Simulation summary

SBr [Aea2], at 4 GPa by HSE06+D3 => longest distance from Br to its first shell of neighbours 2.231 Å, change in volume -28.05 %
TaNbO2Br4I2 [Cm], -0.8% uniaxial strain along [001] by r²SCAN+D3(BJ) => longest distance from Br to its first shell of neighbours 2.444 Å, mean transverse strain 0.218 %
Ca2PbBr6 [C2/m], +1.2% biaxial strain in the (001) plane by r²SCAN+D3(BJ) => longest distance from Br to its first shell of neighbours 3.041 Å, strain normal to the (001) plane -0.981 %
SbI3Br2Cl6 [P-1], at 6 GPa by r²SCAN+D3(BJ) => longest distance from Br to its first shell of neighbours 2.478 Å, change in volume -24.16 %